First-principles data

We ran SCAN on rhombohedral ordered In0.2Al0.8P (R3m) (-1% uniaxial strain along [0001]) and found that its hole mass (harmonic mean over directions) is 0.389 m_e, its energy relative to the unstrained cell is 1.073 meV/atom and its uniaxial stress, positive in tension is -1.529 GPa. When CaPb2 (P63/mmc) (-3% biaxial strain in the (0001) plane) is calculated with LDA, the volume is 28.7 Å³/atom.